Computed values

La6Rh2CoPt (R3), neutral Rh vacancy (V(Rh)) (next to 1 Co and 6 La), 30-atom cell, from the pure elements | HSE06 (remark: doubtful: it includes the strain energy of another functional's geometry) | defect formation enthalpy ΔH_f: 1.7 eV
MgSc2Ru4Al (P4/mmm), neutral antisite Sc on the Mg sublattice (Sc(Mg)), 32-atom cell | r²SCAN | average DOS within approximately ±0.4 eV of the Fermi level: 0.900 states/eV per atom
Ti3Ir2NiIn2Al (Amm2), (010) surface, 19.0 Å film | r²SCAN | average DOS within approximately ±0.2 eV of the Fermi level: 0.555 states/eV per atom
Co3CuAl4 (110) surface (P4/mmm), 6.0 Å film | PBEsol | surface energy per unit area: 2.2 J/m2
orthorhombic LaYO3 (Pnma), H substituting for O (4-fold site), 1 in 24 | HSE06 | substitutional energy: 6.0 eV
Pd4Au (Immm), neutral Pd vacancy (V(Pd)) (next to 1 Au and 11 Pd), 35-atom cell | r²SCAN | average nearest-neighbor outward relaxation at the defect site: -0.048 Å | largest displacement of a host atom: 0.087 Å
Sr2Pd4Zn3Al (P-4m2), neutral Zn vacancy (5-fold site), 30-atom cell | PBEsol | average DOS within approximately ±0.4 eV of the Fermi level: 0.373 states/eV per atom
AgBi2S3Cl (010) surface (P21/m), 7.9 Å film | LAK | calculated minimum direct band gap: 1.293 eV
YLuZr2Co2Ni2Al2 (Pmm2) | MACE-MPA-0 (machine-learned potential) | formation enthalpy: -0.5 eV per atom
rutile HfO2 (001) surface, 8.0 Å film | HSE06@PBE | CBM depth below vacuum: 1.7 eV; vs experiment: HfO2 (phase not stated): electron affinity = 2.7 eV
AgAl7 (R-3m), neutral Al self-interstitial (Al(i)), 32-atom cell | LDA | average DOS within approximately ±0.4 eV of the Fermi level: 0.330 states/eV per atom
CaMgSb (100) surface (I4/mmm), 8.8 Å film | HSE06 | CBM depth below vacuum: 3.6 eV
chalcopyrite CuAlTe2, Ni on the Cu site (Ni(Cu)), 1 in 8 | PBEsol+DMFT | long-time d-shell moment in the paramagnet (maximum over sites): 0.920 μ_B | largest instantaneous d-shell magnetic moment: 1.039 μ_B
Tl2ZnSiTe4 (I-42m) | LDA | calculated energy separation between the highest filled and lowest empty states: 0.160 eV
PdAu2Sn3 (R-3c), Ag substituting for Pd, 1 in 4 | SOGGA | average DOS within approximately ±0.4 eV of the Fermi level: 0.350 states/eV per atom
full-Heusler TiNi2Sn, Sb on the Sn site (Sb(Sn)), 1 in 8 | r²SCAN+SOC | substitutional energy: 0.2 eV
Rb2NaMnF6, slab model of the (100) surface, about 12 Å thick | r²SCAN | CBM depth below vacuum: 4.3 eV
Rh3Si (101) surface (I4/mcm), 6.5 Å film | r²SCAN | work function Φ: 4.9 eV
Ag7Cu3 (P4/mmm), (110) surface, 6.0 Å film | optB88-vdW | work function Φ: 4.5 eV
MgPt3 (Cmmm), Li on the Mg site (Li(Mg)), 1 in 8 | HSE06 | average DOS within approximately ±0.4 eV of the Fermi level: 0.545 states/eV per atom
Pd13B2 (P-1), Ga on the B site (Ga(B)), 1 in 4 | r²SCAN+SOC | average DOS within approximately ±0.4 eV of the Fermi level: 0.974 states/eV per atom
CaMg5Se6 (C2/m), neutral Se self-interstitial (Se(i)), 36-atom cell, from the pure elements | PBEsol | defect formation enthalpy ΔH_f: 1.8 eV
GdInS2 (R-3m) | r²SCAN+SOC | magnetic moment: 1.7 μ_B/atom
InGa2Al3P6 (P3m1), neutral In vacancy (V(In)), 48-atom cell | PBEsol (remark: doubtful) | net spin magnetization integrated over the cell: 0.971 μ_B